{"formula": "LiAlTe2", "sg": "P-3m1", "xc": "DFT-PBEsol", "elastic Debye temperature θD [K]": 246.8}
{"formula": "ordered Ga0.4Al0.6P0.6As0.4", "sg": "Imm2, #44", "xc": "GFN1-xTB (tight binding)", "elastic Debye temperature θD [K]": 374.2}
{"formula": "Sr2PdPtGe6", "sg": "Amm2, #38", "xc": "DFT-PBEsol", "elastic Debye temperature θD [K]": 253.4}
{"formula": "CsSeO4", "sg": "P-1, #2", "xc": "HISS", "elastic Debye temperature θD [K]": 151.3}
{"formula": "AuBiTe2", "sg": "R-3m", "xc": "rev-vdW-DF2", "elastic Debye temperature θD [K]": 149.6}
{"formula": "NaLiZnSe2", "sg": "P3m1, #156", "xc": "DFT (LDA)", "elastic Debye temperature θD [K]": 276.8}
{"formula": "EuInAlGe2", "sg": "P3m1, #156", "xc": "DFT-r2SCAN", "elastic Debye temperature θD [K]": 272.6}
{"formula": "ordered ZrRhAs0.5P0.5", "sg": "P-4m2, #115", "xc": "DFT-PBEsol", "elastic Debye temperature θD [K]": 365.6}
{"formula": "infinite-layer SrCuO2", "sg": "P4/mmm", "xc": "DFT-PBEsol", "elastic Debye temperature θD [K]": 493.3}
{"formula": "MoRu2Si", "sg": "P4/mmm, #123", "xc": "DFT-r2SCAN", "elastic Debye temperature θD [K]": 538.1}
{"formula": "SrZnOTe", "sg": "Cmc2_1, #36", "xc": "DFT-PBEsol", "elastic Debye temperature θD [K]": 241.5}
{"formula": "BaSrCdF6", "sg": "Imm2", "xc": "DFT-PBEsol", "elastic Debye temperature θD [K]": 223.7}
{"formula": "InGaSb2O8", "sg": "P-1", "xc": "MACE-MPA-0 (machine-learned potential)", "elastic Debye temperature θD [K]": 522.6}
{"formula": "CsMgSb", "sg": "P4/nmm, #129", "xc": "DFT-PBEsol", "elastic Debye temperature θD [K]": 170.2}
{"formula": "ordered Ca0.8Ba0.2Te", "sg": "I4/mmm, #139", "xc": "DFT-PBEsol", "elastic Debye temperature θD [K]": 226.3}
{"formula": "Rb2CdF2Cl2", "sg": "I4/mmm, #139", "xc": "DFT-HSE06", "elastic Debye temperature θD [K]": 205.6}